{"compound": "bare Ni(111)", "system": "ordered monolayer of the sulfonic acid C4H10O3S (R-SO3H → RSO3* + ½ H2, R = butyl), 4.81 molecules per nm², 1 per cell", "method": "rev-vdW-DF2", "remark": "this kind of calculation missed its lab check; such tilts were far too large", "tilt angle of the tails relative to the surface normal [°]": 32}
{"compound": "bare RuAl(110)", "system": "ordered monolayer of the phosphonic acid C4H11O3P (R-PO(OH)2 → RPO3H* + ½ H2, R = butyl), 3.99 molecules per nm², 1 per cell", "method": "rev-vdW-DF2", "remark": "this kind of calculation missed its lab check; r2SCAN+rVV10's magnetism here may be an artefact; such tilts were far too large", "tilt angle of the tails relative to the surface normal [°]": 49}